Crystal & System & Theory & Remark & E$_{seg}$ (vs. film center, negative = favorable) [eV per Y] \\
\hline
free-standing (111) slab of polar orthorhombic (Pca21) ZrO$_2$ with 6 cation layers & polar axis c, OH⁻ and H⁺ added on the positive and negative faces (1 × each), co-doped 2 Y for Zr and 1 O vacancy per 46 Å² cell, dopants in the positive face's top cation layer & LDA on r2SCAN+rVV10 geometries & the same calculation in r2SCAN+rVV10 missed its lab check; includes a lasting rearrangement of the host & -0.952 \\